DFT results

We ran SevenNet-l3i5 (machine-learned potential) on ordered Mg0.5Cd0.25Zn0.25Se (space group #12) and found that its shear modulus (Hill average) is 16.76 GPa, its Young's modulus (Hill average) is 46.33 GPa, its Poisson's ratio (Hill average) is 0.382, its longitudinal speed of sound in a polycrystal is 4.077 km/s, its transverse speed of sound in a polycrystal is 1.782 km/s and its elastic Debye temperature is 216.0 K.
We ran EAM (force field) on Fe5Co2PdNi2 (space group P4/mmm) (remark: doubtful: it relaxed to a cell whose proportions differ from the given one's by over 8%) and found that its shear modulus (Hill average) is 53.14 GPa, its Young's modulus (Hill average) is 143.3 GPa, its elastic constant C11 is 190.2 GPa, its elastic constant C12 is 151.2 GPa, its elastic constant C13 is 145.9 GPa and its elastic constant C33 is 163.7 GPa.
When CdSiN2 (space group P3m1) is calculated with GGA-PBEsol (remark: doubtful), the shear modulus (Hill average) is 65.12 GPa, the Young's modulus (Hill average) is 170.9 GPa, the elastic constant C11 is 222.9 GPa, the elastic constant C12 is 101.3 GPa, the elastic constant C13 is 90.74 GPa and the elastic constant C33 is 389.2 GPa.
When NaSnP (space group #186) is calculated with r²SCAN, the shear modulus (Hill average) is 21.91 GPa, the Young's modulus (Hill average) is 54.23 GPa, the elastic constant C11 is 88.00 GPa, the elastic constant C12 is 20.05 GPa and the elastic constant C13 is 15.80 GPa.
When CsCl-type CsBr (space group #221) is calculated with SevenNet-0 (machine-learned potential), the shear modulus (Hill average) is 6.09 GPa, the Young's modulus (Hill average) is 15.68 GPa, the elastic constant C11 is 26.45 GPa, the elastic constant C12 is 5.17 GPa, the elastic constant C44 is 4.12 GPa and the Poisson's ratio (Hill average) is 0.287. In experiments on CsBr (Pm-3m), the shear modulus is 8.8 GPa (cubic, polycrystal, 293 K), the Young's modulus is 22.7 GPa (polycrystal, 260 K, Hill average computed from single-crystal elastic constants), the C11 is 30.7 GPa, the C12 is 8.4 GPa (single crystal, 293 K, ultrasonic), the C44 is 7.5 GPa (CsCl type, single crystal, 298 K) and the Poisson's ratio is 0.26 (cubic, polycrystal, 293 K).
When Ba2TiRuO6 (space group #225) is calculated with MACE-MPA-0 (machine-learned potential), the shear modulus (Hill average) is 85.24 GPa, the Young's modulus (Hill average) is 218.7 GPa, the Poisson's ratio (Hill average) is 0.283, the longitudinal speed of sound in a polycrystal is 6.574 km/s, the transverse speed of sound in a polycrystal is 3.617 km/s and the elastic Debye temperature is 507.3 K.
We ran r²SCAN on zinc-blende Si0.5Ge0.5 and found that its shear modulus (Hill average) is 63.18 GPa, its Young's modulus (Hill average) is 152.3 GPa, its energy relative to the Pm structure is -9.13 meV/atom, its Poisson's ratio (Hill average) is 0.205 and its Vickers hardness (empirical estimate) is 9.540 GPa.
We ran PET-OMat-S (machine-learned potential) on Al3NPAs (space group #156) and found that its shear modulus (Hill average) is 37.44 GPa, its Young's modulus (Hill average) is 98.38 GPa, its elastic constant C11 is 126.7 GPa, its elastic constant C12 is 62.10 GPa, its elastic constant C13 is 57.57 GPa and its elastic constant C33 is 198.0 GPa.